r2SCAN+SOC gives orthorhombic Zr₁₂Co₅Bi in No. 71 an orbital moment μL of Bi for spins parallel to the c axis of 0.002 μ_B and a Bi orbital moment for magnetization along the b axis of 0.003 μ_B. r2SCAN+SOC gives orthorhombic MnFePd₄ in No. 65 an orbital moment μL of Mn for spins parallel to the c axis of 0.015 μ_B, an orbital moment μL of Fe for spins parallel to the c axis of 0.058 μ_B, a local orbital moment on Mn for spin quantisation along the a axis of 0.014 μ_B and a local orbital moment on Fe for spin quantisation along the a axis of 0.054 μ_B. r2SCAN+SOC predicts that orthorhombic Hf₅MnCo₆ in No. 71 has an orbital moment μL of Mn for spins parallel to the c axis of 0.011 μ_B and a Mn orbital moment for magnetization along the b axis of 0.007 μ_B. r2SCAN+SOC gives monoclinic FeAu₂ScO₆ in No. 15 a m_orb(Fe) for M ∥ [3 0 4̄] of 0.028 μ_B and a Fe orbital moment for magnetization along the b axis of 0.027 μ_B. r2SCAN+SOC predicts that FeNi2Cu in Pmmm has an orbital moment μL of Fe for spins parallel to the c axis of 0.057 μ_B, an orbital moment μL of Cu for spins parallel to the c axis of 0.002 μ_B, a local orbital moment on Fe for spin quantisation along the a axis of 0.046 μ_B and a local orbital moment on Cu for spin quantisation along the a axis of 0.003 μ_B. r2SCAN+SOC gives orthorhombic NiPt₆Ge in No. 69 an orbital moment μL of Ni for spins parallel to the c axis of 0.014 μ_B and a Ni orbital moment for magnetization along the b axis of 0.010 μ_B. r2SCAN+SOC gives monoclinic K₃LiNiO₄ in No. 15 a μ_orb of Ni (spins ∥ [1 0 0.54]) of 0.082 μ_B and a μ_orb of Ni (spins ∥ [−0.03 0 1]) of 0.053 μ_B. r2SCAN+SOC predicts that trigonal Cs₂LiCrH₆ in No. 164 has a local orbital moment on Cr for spin quantisation along the a axis of -0.016 μ_B and a μ_orb of Cr (spins ∥ [0.50 1 0.08]) of -0.016 μ_B. r2SCAN+SOC gives orthorhombic MgFeSn₂ in No. 63 a local orbital moment on Fe for spin quantisation along the a axis of 0.089 μ_B, a local orbital moment on Sn for spin quantisation along the a axis of 0.002 μ_B, a Fe orbital moment for magnetization along the b axis of 0.075 μ_B and a Sn orbital moment for magnetization along the b axis of 0.004 μ_B. r2SCAN+SOC gives orthorhombic Mn₅Ir in No. 38 a local orbital moment on Ir for spin quantisation along the a axis of -0.002 μ_B. r2SCAN+SOC gives tetragonal VCrRu in No. 129 an orbital moment μL of Cr for spins parallel to the c axis of -0.007 μ_B, an orbital moment μL of Ru for spins parallel to the c axis of 0.021 μ_B, a local orbital moment on Cr for spin quantisation along the a axis of -0.003 μ_B and a local orbital moment on Ru for spin quantisation along the a axis of 0.020 μ_B. r2SCAN+SOC predicts that WRhPt4 in Pmmm has a W orbital moment for magnetization along the b axis of -0.010 μ_B, a Rh orbital moment for magnetization along the b axis of 0.038 μ_B, a local orbital moment on W for spin quantisation along the a axis of -0.011 μ_B and a local orbital moment on Rh for spin quantisation along the a axis of 0.042 μ_B.